| Compound | Symmetry | Method | Remark | Energy relative to the composition-weighted average of Mo₃S₅Te and Re₃S₅Te in their Cm forms [meV/atom] |
|---|---|---|---|---|
| monoclinic Mo2 Re1 S5 Te1 | Cm, #8 | rVV10 | doubtful: the cell and its end members may not have kept one structure | 7.068 |